bare Ta(110), surface Ta atom (bonded to H and 10 Ta, and to Si of the adsorbate; 0.1 Å above the adsorbate-free surface's top heavy atom; Ta-Ta 2.82 to 3.37 Å, Ta-adsorbate Si 2.84 Å) beside reacted SiH3(NiPr2) (split into C6H14NSi (on Ta) and 3 × H (on Ta)), coverage 0.81 per nm²; r2SCAN ΔSCF on r2SCAN+rVV10 geometries (remark: its lab check passed, but had no case like this; other products may be lower); Ta 4f7/2 binding energy (referenced to the Fermi level, calibrated to one measured line): 22.19 eV; binding energy offset of the tantalum 4f7/2 photoemission peak from the substrate's own peak: 0.62 eV; Ta 4f7/2 XPS shift due to initial-state effects, measured from the substrate's own peak: 0.72 eV; core-hole screening contribution to the Ta 4f7/2 BE shift relative to the substrate signal: -0.10 eV
hydroxyl-terminated bixbyite In₂O₃(111) with 3.4 bridging OH groups per square nanometer, Ta atom (in C8H24N4Ta; bonded to 4 N, and to O of the surface) of the adsorbed product of the step O-H* + Ta(NMe2)5 → O-Ta(NMe2)4* + HNMe2, coverage 0.56 per nm²; HSE06 ΔSCF on r2SCAN+rVV10 geometries (remark: its lab check passed, but had no case like this; its calibration, in a metal, may not carry over; the product may have lower forms; less sure for a transition metal in a compound); E_B(Ta 4f7/2) (adsorbate-free surface E_vac = 0, calibrated to one experimental line): 29.33 eV
(101)-oriented α-cristobalite SiO₂ with a single-silanol surface concentration of 4.9 × 10¹⁴ cm⁻², Ta atom (in Cl3H2NTa; bonded to N and 3 Cl, and to 2 O of the surface) of the adsorbed product of the step O-TaCl4* + NH3 → O-TaCl3(NH2)* + HCl (earlier: TaCl5 binds at O-H and loses Cl as HCl), coverage 0.61 per nm²; PBEsol ΔSCF on r2SCAN+rVV10 geometries (remark: its lab check passed, but had no case like this; its calibration, in a metal, may not carry over; the product may have lower forms; less sure for a transition metal in a compound); E_B(Ta 4f7/2) (adsorbate-free surface E_vac = 0, calibrated to one experimental line): 32.08 eV
structurally distorted (100)-oriented cubic TaN with a bare surface, surface Ta atom (bonded to 5 N, and to Cl of the adsorbate; 0.5 Å below the adsorbate-free surface's top heavy atom; one of 3 alike) beside reacted PCl3 (split into P (on N and Ta) and 3 × Cl (on Ta)), coverage 0.65 per nm²; r2SCAN ΔSCF on r2SCAN+rVV10 geometries (remark: its lab check passed, but had no case like this; the thin slab distorts; the surface is metastable, as it has a lower form; the slab is probably too thin, so it may be 0.4 eV off; its calibration, in a metal, may not carry over; other products may be lower); Ta 4f7/2 binding energy (referenced to the Fermi level, calibrated to one measured line): 24.14 eV